Calculated properties

compound & symmetry & case & method & remark & result \\
\hline
TaLaBa2O6 & R-3, rhombohedral & +1.5% uniaxial strain parallel to [1-100] & HSE06 & - & calculated E_g (direct) 5.197 eV; strain energy E_s 0.344 meV atom⁻¹; σ (uniaxial, tension positive) 1.707 GPa \\
Fe7Pt3PdNi3 & P4mm & - & PBEsol & - & calculated density 12.10 g cm⁻³; mean NN distance 2.543 Å; lattice parameter along the a axis 2.621 Å; c-axis length 25.14 Å; ⟨d_NN⟩ (Pt site, 12-fold coordination) 2.644 Å \\
BaSrTl2I6 & R3 & +1.5% uniaxial strain along [0001] & PBE0 & - & calculated E_g (direct) 4.969 eV; median of the optical transition energies 7.392 eV \\
ZnCdSr2O2Se2 & P3m1, trigonal & - & MACE-MPA-0 (machine-learned potential) & - & atomic volume 22.5 Å^3/atom \\
Al3Pt2Co3 & R-3m, rhombohedral & - & PBEsol & - & formation energy -0.30 eV atom⁻¹ \\
Sn2Na2O5 & C2/m, monoclinic & - & PBEsol & doubtful & reciprocal of the direction-averaged inverse hole effective mass 3.213 m_e \\
BiSc2LiO6 & R3, rhombohedral & -2.25% (0001) biaxial strain, out-of-plane dimension fixed & PBEsol & - & average of the two in-plane principal stresses (tension taken as positive) -7.766 GPa \\
Sc3GeN & Pm-3m & at 3 GPa & r2SCAN & - & density of states N(E) averaged over approximately E_F ± 0.2 eV 0.542 states/eV per atom \\